DFT results

formula & symmetry & case & theory & shear modulus G [GPa] & modulus of elasticity in tension [GPa] \\
\hline
V6CoBa7O21Cl4 & #63 & - & r²SCAN+U & 25 & 67 \\
In4ZrSe6 & P-3m1 & - & r²SCAN+rVV10 & 17 & 42 \\
Ba3Cr4P4 (barium chromium phosphide) & #139 & - & r²SCAN+rVV10 & 17 & 43 \\
K3BP2 & P4/mbm & - & DFT-r2SCAN & 11 & 28 \\
hexagonal Mg2Ni & P6222 & - & DFT-r2SCAN & 32 & 84 \\
Cs2CuVTe4 (cesium copper vanadium telluride) & #15 & no spin & r²SCAN+rVV10 & 7.7 & 19.8 \\
Ga2ZnGeAs4 & #121 & - & DFT-r2SCAN & 46 & 113 \\
ScHf3N4 (scandium hafnium nitride) & #65 & - & DFT-r2SCAN & 181 & 442 \\
Ru2TeS3 & #146 & - & r²SCAN+rVV10 & 109 & 267 \\
LiMn2Si2Te6 & R-3 & - & DFT-r2SCAN & 14 & 35 \\
intermetallic Ir2Ga & #62 & - & DFT-r2SCAN & 107 & 285 \\
beryllium silicon nitride & #29 & - & DFT-r2SCAN & 161 & 391 \\
HfTa2MoRe4 & I4/mmm & - & DFT-r2SCAN & 146 & 374 \\
CaCe3Co4Si4 (calcium cerium cobalt silicide) & #99 & - & DFT-r2SCAN & 37 & 94 \\
K2TaNiAs2 (potassium tantalum nickel arsenide) & #115 & - & r²SCAN+rVV10 & 9 & 22 \\
intermetallic CaAuGa & #62 & - & DFT-r2SCAN & 30 & 79 \\
SrNaSbSe3 & #1 & - & r²SCAN+rVV10 & 18 & 45 \\
ThZn2Rb2SeS4 & #15 & - & DFT-r2SCAN & 14 & 36 \\
LiSiB & #216 & - & DFT-r2SCAN & 143 & 308 \\
Dy4Zn3Al3As9 (dysprosium zinc aluminum arsenide) & #164 & - & DFT-r2SCAN & 37.8 & 94.8 \\
Pd3S8 & R-3 & - & DFT-r2SCAN & 21 & 58 \\
Al8ZnPt3IrNi6Nb & #44 & - & DFT-PBEsol & 77 & 204 \\
NaAu3TiTe4 (sodium gold titanium telluride) & #215 & - & r²SCAN+rVV10 & 5 & 15 \\
Rh2Na4As4H & #128 & - & r²SCAN+rVV10 & 48 & 119 \\
cation-ordered wurtzite WZn3N4 & - & - & r²SCAN+rVV10 & 65 & 174 \\
HfZrN2 (hafnium zirconium nitride) & #166 & - & DFT-r2SCAN & 160 & 400 \\
In2Ga3AlAs6 & Pc & - & r²SCAN+rVV10 & 40 & 100 \\
Lu3Sb5O12 & #217 & - & DFT-r2SCAN & 48 & 120 \\
Y2Zr6P9 & P-31m & - & DFT-r2SCAN & 67 & 166 \\
BeSr4Sb2Te2 & #49 & - & r²SCAN+rVV10 & 25 & 61 \\
KVN2 (potassium vanadium nitride) & #15 & - & r²SCAN+rVV10 & 20 & 51 \\
intermetallic Rh2TiAl & #139 & - & DFT-r2SCAN & 99 & 257 \\